Calculations on the reaction [C8H11O2Si]* + HfCp(NMe2)3 → NMe2* + [C8H11O2Si]Hf(C5H5)(NMe2)2* (HfCp(NMe2)3 = (cyclopentadienyl)tris(dimethylamido)hafnium) at a full inhibitor layer of trimethoxy(phenyl)silane (bound by SiPh(OMe)3 + H* → SiC8H11O2* + CH4O; 2.5 per nm²) on a-HfO2 (6.7 OH/nm²) (1.19 nm² cell, gas at 10 Pa) with transition-state theory on HSE06-D3(BJ)//r2SCAN+rVV10 (remark: not checked against measurements; from a constrained structure, not a true saddle; one patch of a glass that a learned potential made; the final products' energy is unknown; with estimated vibrations) yield a base-10 logarithm of the per-site net rate in s⁻¹ at 150 °C, assuming no competing reactions of -48.5, a base-10 logarithm of the per-site net rate in s⁻¹ at 250 °C, assuming no competing reactions of -40.6 and a base-10 logarithm of the per-site net rate in s⁻¹ at 350 °C, assuming no competing reactions of -35.3. Calculations on the reaction Mo(CO)6 → Mo(CO)5* + CO* at a full inhibitor layer of trimethoxy(phenyl)silane (bound by SiPh(OMe)3 → SiC8H11O2* + CH3O*; 1.1 per nm²) on clean TiN(100) (1.78 nm² cell, gas at 10 Pa) with transition-state theory on r2SCAN+rVV10 (remark: not checked against measurements; from a constrained structure, not a true saddle; the product can fall back, so it assumes a further step that takes 1 s; with estimated vibrations) yield a base-10 logarithm of the per-site net rate in s⁻¹ at 250 °C, assuming no competing reactions of 3.7 and a base-10 logarithm of the per-site net rate in s⁻¹ at 350 °C, assuming no competing reactions of 0.8. With rev-vdW-DF2//r2SCAN+rVV10, we obtain for the reaction Mo(C6H6)(C6H6·H)* + H2 → MoH(C6H6)* + C6H6·H2 on methylated amorphous SiO2 (a model of SiOCH), with 2.8 Si-CH3 and 1.4 OH per nm², carrying the product of O-H* + Mo(C6H6)2 → O-Mo(C6H6)(C6H6·H)* (1.45 nm² cell) (remark: not checked against measurements; one patch of a glass that a learned potential made; the slab may have a lower form) a reaction energy from the separated reactants to the adsorbed products of 0.06 eV, a ΔEr for non-interacting reactants going to non-interacting products of 1.05 eV, a ΔE_rxn (separated reactants → separated products, surface annealed) of 0.96 eV and a product desorption energy of 0.99 eV.